Compound & Space group & Theory & Remark & Formation energy [eV/atom] & experiment \\
\hline
BeCdZnTe3 & P3m1 & PBE & - & -0.4 & - \\
A15 V3Si & - & PBEsol & - & -0.5 & formation enthalpy -154.9 kJ/mol, or -0.4014 eV/atom (cubic) \\
tetragonal ordered Hf0.25Zr0.25Ti0.5N & I-4m2 & PET-MAD-S 1.6 (machine-learned potential) & - & -1.9 & - \\
tetragonal NiRuHfSi2 & I-4m2 & PBE & - & -0.7 & - \\
VWSi & F-43m & r2SCAN & - & 0.5 & - \\
hexagonal MoNbN2 & P63/mmc & PET-OMat-S (machine-learned potential) & - & -0.8 & - \\
tetragonal ZnK2F4 & I4/mmm & SevenNet-l3i5 (machine-learned potential) & - & -2.7 & - \\
rhombohedral VZr2B6 & R-3m & r2SCAN & doubtful: it includes the strain energy of another functional's geometry & -0.9 & - \\
cubic Ga3BP4 & P-43m & PBEsol & - & -0.3 & - \\
tetragonal Al2InPAs2 & I-4m2 & PET-OMat-S+D3(BJ) (machine-learned potential) & - & -0.4 & - \\
CdGeN2 & R-3m & PET-OMAD-S (machine-learned potential) & - & 0.2 & - \\
cubic AuAg3Mg4Sb4 & P-43m & optB88-vdW & doubtful: it includes the strain energy of another functional's geometry & -0.2 & - \\
WAl5 & P6322 & LDA & - & -0.2 & - \\
chalcopyrite GaLiTe2 & - & LDA & - & -0.6 & - \\
trigonal WTa2CN2 & P3m1 & PET-MAD-S 1.6 (machine-learned potential) & - & -0.9 & - \\
tetragonal MoTi2CN2 & I4mm & PET-OMat-S (machine-learned potential) & - & -1.0 & - \\
tetragonal ZnSrSbF & P4/nmm & PBEsol & - & -1.8 & - \\
GaCu & P3m1 & LDA & - & 0.1 & - \\
CaGaSiH & P3m1 & LDA & - & -0.5 & - \\
rhombohedral Sn2Ir3S2 & R-3m & PBEsol & - & -0.3 & - \\
hexagonal AuYGe & P63mc & r2SCAN & - & -0.9 & - \\
hexagonal AuScC & P63mc & r2SCAN & - & 0.0 & - \\
hexagonal MoSiC2 & P63mc & PBE & doubtful: it includes the strain energy of another functional's geometry & 0.3 & - \\
orthorhombic Ga3N2P & Imm2 & r2SCAN & - & -0.4 & - \\